Calculated properties

1. t-Te (10-11), t_film = 9.6 Å: DFT (PBE) (remark: doubtful: it includes the strain energy of another functional's geometry) E_surf 0.25 J m⁻²
2. HfPdSi (010) in No. 62, t_film = 7.7 Å: DFT (PBEsol) average nearest-neighbour interatomic distance 2.522 Å, z_max − z_min of the slab's atomic positions 6.045 Å, shortest interatomic distance 2.390 Å
3. BaSrHfSnO6 in No. 10: HSE06@PBE computed bandgap energy 5.23 eV
4. ZnSiCS, (11-20) thin film, thickness t ≈ 8 Å (ordered-cell indices): HSE06@PBE computed bandgap energy 1.63 eV